Calculated properties

orthorhombic Ti6TeSe5 (No. 35)
functional: MACE-MPA-0 (machine-learned potential)
remark: doubtful: it includes the strain energy of another functional's geometry
mixing energy relative to TiTe and TiSe in the P4/nmm structure: 8.277 meV per atom